First-principles data

## Pb7SSe2Te4 (P1), Cl substituting for Te (site 4 of 4), 1 in 8
DFT (LDA) results
substitutional energy: -0.77 eV

## TiTa₂W₈, (001)-oriented film, roughly 14 angstroms thick, using the ordered phase's crystallographic axes, outermost tungsten atoms replaced by niobium
DFT-PBEsol results
average nearest-neighbor distance: 2.696 Å
thickness t measured between outermost atomic centres: 12.80 Å
nearest-neighbour distance from a substitution site to the rest of the slab: 2.626 Å

## LiMgLa₂Rh₂Si₄ (C222, orthorhombic)
DFT-HSE06 results
vt (polycrystal): 3.097 km s⁻¹
θD from elastic constants: 390.7 K

## (1 1 0)-oriented VMnFeAl surface (F4̄3m, cubic), 6.0 Å thick film
DFT-PBEsol results
remark: doubtful
density of electronic states g(E) within roughly 0.2 eV on either side of the Fermi level: 0.959 states/eV per atom
spin polarisation of the electronic states near the Fermi level: -29.99 %
maximum site-projected spin moment: 2.596 μB